First-principles data

According to r2SCAN, orthorhombic O4PRu (Cmcm, no. 63) has a ΔE_f of -1.73 eV/atom.
At the PBE level, orthorhombic MoNiP (Pnma, no. 62) shows a ΔE_f of -0.54 eV/atom.
At the HSE06 level, orthorhombic AgAsK2 (Cmcm, no. 63) shows a computed band gap of 1.82 eV.
At the r2SCAN level, MnSn (P4/mmm) shows a maximum on-site magnetic moment of 4.05 μB, a magnetisation μ_0M of 0.00 T, an abs(P(E_F)) of 0.0 % and an energy change from FM to the most stable non-FM ordering of -201.2 meV per magnetic atom.